First-principles data

According to LDA, Ti2F3I3 (space group Amm2) (remark: doubtful: it includes the strain energy of another functional's geometry) has a formation energy from the elements of -2.2 eV per atom.